monoclinic KNaRu2O6 in C2/c, no. 15, (001) face, film 3.4 angstroms in thickness; HSE (remark: not the ground state; doubtful: a missing or small moment may come from starting with too little spin, or none); magnetization M 0.00 μ_B/atom